Computed values

* hexagonal V2AuC (space group P6_3/mmc): DFT-r2SCAN average volume per atom 12 A^3/atom